First-principles data

a-SiO$_2$ (normal density, bond-switching model), reaction Si-O + H2 → Si-H + H-O of one molecule with one Si-O bond, single typical site: bond length 1.62 Å, Si under attack with 4 O neighbors, departing O with 2 Si neighbors and a bond angle of 127°; PBE0-D3(BJ) on r²SCAN+rVV10 geometries (remark: barely checked against measurements; the glass is a bond-switching model; probably about 0.2 eV too low, to judge by coupled cluster on molecules); ΔE‡ (relative to the separated gas molecule and glass): 2.63 eV; E$_a$ (from the molecule's lowest state next to the bond): 2.67 eV